Simulation summary

## amorphous InGaZnO4 with a low mass density of 5.24 g cm⁻³, Ga atom (neighbours O at 1.83, 1.83 and 1.88 Å; H at 1.59 Å; nearest metal Zn at 3.06 Å; 1.59 Å from the defect) at an O vacancy holding two H (charge 0; as two H on metals; the missing O was bonded to 2 Ga and 2 Zn; nearest metals Ga at 1.8 Å, Zn at 2.1 Å, Ga at 2.7 Å, Zn at 2.7 Å and Zn at 3.6 Å)
DFT (r2SCAN) results
remark: such values missed their lab check; a learned potential made the glass; includes a lasting rearrangement of the glass
quadrupole coupling C_Q of ⁷¹Ga: 17.2 MHz
field-gradient asymmetry η: 0.79